First-principles data

An Al atom occupying a Zn lattice site (Al_Zn) (next to 4 Te) in Zn5SSe2Te2 in #119 (1/15 substitution) was studied in HSE, where its calculated width of the largest electronic gap close to EF equals 2.061 eV and its calculated occupied-unoccupied gap equals 0.000 eV. Cr2Pt6B in #225 was studied in MACE-MPA-0 (machine-learned potential), where its GH equals 52.86 GPa, its VRH Young's modulus equals 146.7 GPa, its elastic constant C11 equals 302.5 GPa, its elastic constant C12 equals 173.9 GPa, its elastic constant C44 equals 46.37 GPa and its Hill-averaged Poisson ratio equals 0.387. a rutile VO2(100) slab (4.5 Å thick layer) was studied in r²SCAN, where its electronic density of states near the Fermi level (within about 0.2 eV) equals 0.357 states/eV per atom, its near-EF spin polarization equals 100 % and its largest atomic spin magnetic moment equals 1.103 μ_B. Within SOGGA, the neutral Al vacancy (V_Al) in Ag2CuAl2 in #166 (35-atom cell, chemical potentials of the pure elements) (remark: doubtful: it includes the strain energy of another functional's geometry) is found to have an energy of formation of 1.4 eV. Within r2SCAN+D3(BJ)-ATM, a Cu2ZrS3(001) slab in #12 (12.8 Å thick layer) is found to have a surface energy per unit area of 0.6 J/m^2. Within rVV10, Nb2Sn3S10 in C2/m (remark: without LO-TO splitting) is found to have a highest Γ-point phonon frequency of 393 cm^-1. Within GGA-PBEsol, the (001) surface of Ti4NiAl7 in Immm (6.0 Å film) is found to have a vacuum work function of 4.4 eV. A Hg atom occupying a Tl lattice site (Hg_Tl) in NaTl2AlF6 in #225 (1/8 substitution) was studied in MS-B86bl, where its net spin magnetic moment per cell equals 0.999 μ_B and its largest atomic spin magnetic moment equals 0.520 μ_B.